Computed values

compound	space group	functional	mass density [g/cm3]	energy above the convex hull of competing phases [meV atom⁻¹]
Li2FeSiO4	P21/c	r2SCAN+U	3.22	-23